1. InGaBi₂ (#12), (110) facet, film 8.5 angstroms in thickness: r²SCAN (remark: doubtful) density of states N(E) averaged over approximately EF ± 0.2 eV 0.463 states/eV per atom
2. Fe₂Pd₆Cu (#69), (100) facet, film 3.9 angstroms in thickness: r²SCAN density of states N(E) averaged over approximately EF ± 0.2 eV 0.457 states/eV per atom, spin polarization near the Fermi level -26.28 %, maximum atom-resolved spin moment 3.516 μB
3. Ba2IrO4 (I4/mmm): HSE density of states N(E) averaged over approximately EF ± 0.2 eV 0.338 states/eV per atom
4. Hf₂S₃, (010) film, ~11 Å thick, outermost S replaced by O: GGA-PBEsol density of states N(E) averaged over approximately EF ± 0.2 eV 0.431 states/eV per atom
5. HfPd5In4 (P4/mmm), (110) surface, 9.4 Å film: vdW-DF3-opt1 (remark: doubtful) density of states N(E) averaged over approximately EF ± 0.2 eV 0.433 states/eV per atom
6. HfZrMoZn (F-43m): HSEsol+SOC density of states N(E) averaged over approximately EF ± 0.2 eV 0.685 states/eV per atom, average Fermi velocity 4.223 10⁵ m/s
7. ZrIrAs (#187): DFT-LDA density of states N(E) averaged over approximately EF ± 0.2 eV 0.226 states/eV per atom, average Fermi velocity 4.471 10⁵ m/s
8. MgCu₂In (#194), (10-10) facet, film 11.3 angstroms in thickness: r²SCAN (remark: doubtful) density of states N(E) averaged over approximately EF ± 0.2 eV 0.367 states/eV per atom